First-principles data

DFT (PBEsol) predicts that a substitutional S atom in Ru (ruthenium) (remark: it may have changed its form; this method missed its lab check) has a ΔE$_{f}$ at +1% strain under uniaxial stress along [100] of -16 meV.